Formula, Case, Theory, Remark, ⁶⁹Ga isotropic hyperfine coupling [MHz], ⁶⁹Ga anisotropic hyperfine parameter b (A∥ = a + 2b) [MHz]
hexagonal gallium nitride, "As at the N position paired with Mn at the Ga position, charge +1, spin 3/2, about Cs symmetry, nucleus: Ga with 4 N at 1.93 to 1.95 Å, 3.29 Å from the atom with the most spin, mean of 2 alike", PBEsol on HSE06 geometries, the isotropic part lacks core polarization, 25.9, 1.75
cubic gallium arsenide, "Ga-on-As antisite defect paired with H in an interstitial position, charge 0, spin 1/2, about Cs symmetry, nucleus: Ga with 3 As at 2.43 to 2.45 Å, 1 Ga at 2.57 Å and 1 H at 2.74 Å, 2.57 Å from the atom with the most spin", r2SCAN on HSE06 geometries, the isotropic part lacks core polarization; in a test radical the isotropic part was over 25% off the all-electron value, 263, 65.1
beta-gallium oxide, "S at the O position, charge +3, spin 1/2, on the O site with 3 Ga at a mean 1.91 Å, about C1 symmetry, nucleus: Ga with 3 O at 1.78 to 1.81 Å and 1 S at 2.36 Å, 2.36 Å from the atom with the most spin", r2SCAN on HSE06 geometries, this charge is never the stable one; the isotropic part lacks core polarization; in a test radical the isotropic part was over 25% off the all-electron value, -28.9, -1.17